Calculated properties

When Cd4Al6O12S [I-43m] is calculated with r2SCAN meta-GGA, the Cd 4d orbital occupancy per atom is 9.9, the centre of gravity of the occupied Cd 4d states with respect to the top of the valence band is -5.96 eV, the Al 3p orbital occupancy per atom is 0.7, the centre of gravity of the occupied Al 3p states with respect to the top of the valence band is -2.70 eV, the O 2p orbital occupancy per atom is 5.3 and the centre of gravity of the occupied O 2p states with respect to the top of the valence band is -1.80 eV.
When C9H10N4O2 [P-1] is calculated with r2SCAN+rVV10, the C 2p orbital occupancy per atom is 2.7, the centre of gravity of the occupied C 2p states with respect to the top of the valence band is -4.95 eV, the H 1s orbital occupancy per atom is 0.7, the centre of gravity of the occupied H 1s states with respect to the top of the valence band is -5.12 eV, the O 2p orbital occupancy per atom is 4.4 and the centre of gravity of the occupied O 2p states with respect to the top of the valence band is -3.46 eV.